Computed values

B2GP-PLYP-D3(BJ)//ωB97X-D3(BJ) predicts that gaseous As(vinyl) (name: vinylarsenic) (remark: the singlet is spin-contaminated, so the true gap is probably about twice this) has an electronic energy difference (singlet minus triplet) of 0.32 eV.